Simulation summary

Task: estimate the ωB97X-D3(BJ) result for gaseous Ti(CH3O)2I2.
Answer: μ 4.48 D

Task: estimate the ωB97X-D3(BJ) result for gaseous Ta(CH3CH(CH3)O)Br4.
Answer: μ 4.83 D

Task: estimate the ωB97X-D3(BJ) result for gaseous Re(SiCl3)Cl4.
Answer: μ 2.07 D

Q: What does rev-vdW-DF2 give for gaseous Hf(hmds)2(NMe2)Cl (from the crystal with space group P21/c, 8 formula units per primitive cell, hypothetical packing copied from the Zr analogue)?
A: The μ is 1.95 D, the average length of the Hf–Cl bonds is 2.392 Å and the average length of the Hf–N bonds is 2.041 Å.

Q: What does ωB97X-D3(BJ) give for gaseous Al(iPr-amd)I2 (iPr-amd: N,N'-diisopropylacetamidinate)?
A: The μ is 6.61 D.

Task: estimate the ωB97X-D3(BJ) result for gaseous In(CH3N(CH3)NH)F2.
Answer: μ 4.46 D

Q: What does rev-vdW-DF2 give for gaseous Cr(C15H39N4Si3) (C15H39N4Si3 has SMILES C[Si](C)(C)[N-]CCN(CC[N-][Si](C)(C)C)CC[N-][Si](C)(C)C) (from the crystal with space group P21/c, 4 formula units per primitive cell)?
A: The μ is 2.48 D and the average length of the Cr–N bonds is 1.980 Å.

Q: What does ωB97X-D3(BJ) give for gaseous TaH2(CH3S)Cp2?
A: The μ is 4.84 D.

Q: What does ωB97X-D3(BJ) give for gaseous Ru(SiH2ClO)ClF4 (remark: spin-contaminated; a species has a lower, rearranged form)?
A: The μ is 5.53 D.

Task: estimate the ωB97X-D3(BJ) result for gaseous NiH(NO) (remark: spin-contaminated).
Answer: μ 1.98 D

Q: What does ωB97X-D3(BJ) give for gaseous Rh(C2H4)2(acac)(NH2)2 (acac: acetylacetonate)?
A: The μ is 3.14 D.

Q: What does ωB97X-D3(BJ) give for gaseous Nb(C2H5)CpI(CO)3?
A: The μ is 5.41 D.